Calculated properties

Compound & Space group & Case & Method & Remark & Result \\
\hline
ordered WSe$_{1.25}$Te$_{0.75}$ & P3m1 & I substituting for Te (site 2 of 3), 11.1% I & PBE+D3(BJ) & doubtful & mean distance between the dopant and its 3 nearest neighbours 2.796 Å \\
Sb$_{6}$Se$_{2}$Te$_{7}$ & C2/m & - & r2SCAN+D3(BJ) & - & formation energy -0.15 eV atom⁻¹ \\